First-principles data

r2SCAN run on CuSn(BO₃)₂ (space group P1̄) finished: stiffness coefficient c11 = 389 GPa, stiffness coefficient c12 = 119 GPa, stiffness coefficient c13 = 105 GPa, stiffness coefficient c22 = 269 GPa, stiffness coefficient c23 = 83.9 GPa, stiffness coefficient c33 = 203 GPa
r2SCAN+rVV10 run on Ti₂AsSe₆ (space group C2/m) finished: real part ε1 of the complex permittivity for 633 nm light = 5.0, imaginary part of the dielectric constant at a wavelength of 633 nm = 8.6
r2SCAN run on Y₆Ir₂Sn (space group Immm) finished: mean Bader basin volume V_Bader of Y = 20.8 Å³, mean Bader basin volume V_Bader of Ir = 33.9 Å³, mean Bader basin volume V_Bader of Sn = 45.2 Å³
r2SCAN run on Sr3Ga4Sn4 (space group Immm) finished: Sn 5p electron count per atom (filled states) = 3.0, barycentre of the filled part of the Sn 5p band referenced to the Fermi energy = -3.10 eV
r2SCAN run on ScRuGa5 (space group P4/mmm) finished: Ga 4p electron count per atom (filled states) = 2.0, barycentre of the filled part of the Ga 4p band referenced to the Fermi energy = -3.79 eV
r2SCAN run on Pd₂Au₂Sn (space group Imma), tin-119 Mössbauer spectra finished: δIS (Sn, rel. to CaSnO₃ or SnO₂) = 1.80 mm/s, Mössbauer quadrupole splitting of tin = 0.72 mm/s, electric field gradient (EFG) Vzz at tin nuclei = -8.25 ×10²¹ V/m², Sn-site field-gradient asymmetry parameter = 0.56
r2SCAN run on FeNi₄Cu (space group Pmmm) finished: net magnetization = 0.91 μB per atom
r2SCAN run on InNbTeO₅(TeO₃) (space group Pca2₁) finished: Nb–O nearest-neighbor distance = 1.83 angstrom, Te–O nearest-neighbor distance = 1.89 angstrom, In–O nearest-neighbor distance = 2.15 angstrom
r2SCAN run on CaBi2HfO6 (space group R3) finished: heat of formation = -2.42 eV per atom
r2SCAN run on AgBi2S3Cl (space group P21/m) finished: average partial charge on silver by Bader partitioning = 0.50 e, average partial charge on bismuth by Bader partitioning = 1.40 e, average partial charge on sulfur by Bader partitioning = -0.87 e, average partial charge on chlorine by Bader partitioning = -0.71 e
HSE06 run on BaFe(PO₄)F₂ (space group P2₁/c) finished: computed bandgap = 3.67 eV
HSE06 run on Y₇C₂NI₁₂ (space group P1̄) finished: computed minimum direct band gap = 1.70 eV, computed band gap with SOC = 1.67 eV, computed lowest direct bandgap including spin-orbit interaction = 1.69 eV
r2SCAN run on SrPdAsO₆ (space group P312) finished: reflectance at 450 nm = 21 %, reflectance at 550 nm = 16 %, reflectance at 633 nm = 13 %, reflectance at 650 nm = 12 %
r2SCAN+U run on MgNiCoF₆ (space group P3̄1c) finished: net magnetization = 0.11 μB per atom
r2SCAN+rVV10 run on La₃ZnO (space group Imma) finished: free-carrier plasma frequency = 2.96 eV, root mean square (RMS) electron velocity on the Fermi surface = 3.69 ×10⁵ m/s, ρ·λ = 21.8 ×10⁻¹⁶ Ω m², ħω_p,min = 2.92 eV, maximum plasma frequency = 3.00 eV, best-axis ρλ = 21.3 ×10⁻¹⁶ Ω m²
r2SCAN run on CaIrGaAl (space group Cmc21) finished: reflectance at 450 nm = 43 %, reflectance at 550 nm = 52 %, reflectance at 633 nm = 62 %, reflectance at 650 nm = 61 %
r2SCAN run on NbV₂Ga₂ (space group P4/mbm) finished: free-carrier plasma frequency = 2.84 eV, root mean square (RMS) electron velocity on the Fermi surface = 3.17 ×10⁵ m/s, ρ·λ = 20.6 ×10⁻¹⁶ Ω m², ħω_p,min = 2.21 eV, maximum plasma frequency = 3.79 eV, best-axis ρλ = 12.1 ×10⁻¹⁶ Ω m²
r2SCAN+rVV10 run on BaAg₂GeTe₃S (space group P1) finished: rate of change of the band gap with pressure = -65.7 meV/GPa, computed ∂Eg/∂(ln V) = 1.87 eV, computed aV (lowest direct gap) = 1.87 eV, inverse volume compressibility = 28.4 GPa
r2SCAN run on NaScAs₂O₇ (space group C2) finished: O 2p electron count per atom (filled states) = 5.0, DOS-weighted average of E − E_VBM over occupied O 2p states = -2.04 eV
r2SCAN+U run on CrTiIrO₆ (space group P4₂nm) finished: magnitude of e²qQ/h at the Ti site = 13.6 MHz, maximum titanium nuclear quadrupole resonance (NQR) frequency = 2.90 MHz
r2SCAN run on Ir₃CuGa₄ (space group I4/mmm) finished: Ir 5d electron count per atom (filled states) = 8.1, barycentre of the filled part of the Ir 5d band referenced to the Fermi energy = -3.32 eV, Cu 3d electron count per atom (filled states) = 9.7, barycentre of the filled part of the Cu 3d band referenced to the Fermi energy = -3.63 eV, Ga 4s electron count per atom (filled states) = 1.0, barycentre of the filled part of the Ga 4s band referenced to the Fermi energy = -8.28 eV
r2SCAN run on Rb₂CoBeH₆ (space group P3̄m1) finished: net magnetization = 0.10 μB per atom
r2SCAN run on TiZnGa (space group P-6m2) finished: volume per atom = 15.1 A^3/atom
r2SCAN+U run on Sr₃MnHf₂O₉ (space group P3̄m1) finished: distance to the convex hull = 18 meV/atom, density ρ = 7.06 g/cm3, ΔHf (incl. SOC) = -3.326 eV per atom
r2SCAN run on MoCo2Ge3 (space group Pmc21) finished: electric field gradient (EFG) Vzz at molybdenum nuclei = 3.73 ×10²¹ V/m², Mo-site field-gradient asymmetry parameter = 0.01, magnitude of e²qQ/h at the Mo site = 1.98 MHz, maximum molybdenum nuclear quadrupole resonance (NQR) frequency = 0.595 MHz
r2SCAN run on MnPdCuGa (space group F4̄3m) finished: Mn atomic magnetic moment μ(Mn) = 3.98 Bohr magnetons, Pd atomic magnetic moment μ(Pd) = 0.13 Bohr magnetons, Cu atomic magnetic moment μ(Cu) = 0.04 Bohr magnetons, Ga atomic magnetic moment μ(Ga) = -0.05 Bohr magnetons
r2SCAN+rVV10 run on C12H10Ho2O16 (space group P-1) finished: bulk modulus B0 = 50 GPa
r2SCAN run on Y₂AuB₂ (space group Cmmm) finished: Y-4d N(EF) per eV per Y atom = 0.91, Au-5d N(EF) per eV per Au atom = 0.080, B-2p N(EF) per eV per B atom = 0.34
r2SCAN run on HfGe(BO₃)₂ (space group R3̄) finished: energy separation between the two highest valence bands = 1.26 eV
r2SCAN run on SrCaHfSnO6 (space group F-43m), 119Sn Mössbauer spectrum finished: δIS (Sn, rel. to CaSnO₃ or SnO₂) = -0.05 mm/s, Mössbauer quadrupole splitting of tin = 0.00 mm/s
r2SCAN+rVV10 run on RbCeTe2 (space group R-3m) finished: me* (∥ ab) = 12 m₀
r2SCAN run on MnCo₄ (space group I4/m) finished: ε2 at 3 eV excluding the intraband (Drude) term = 15, ε2 at 5 eV excluding the intraband (Drude) term = 6.7